Computed values

We ran r2SCAN on an O atom (bonded to 1 In, 1 Ga and 1 Zn; 2.68 Å from the defect) at an O vacancy (charge +2; the missing O was bonded to 1 In and 2 Ga; nearest metals Ga at 1.9 Å, Ga at 2.2 Å, In at 2.7 Å, Ga at 3.2 Å and Zn at 3.5 Å) in a-InGaZnO4 (low density, 5.24 g/cc) (remark: such values missed their lab check; a learned potential made the glass) and found that its ¹⁷O quadrupolar coupling constant C_Q is 5.34 MHz and its η (EFG) is 0.69.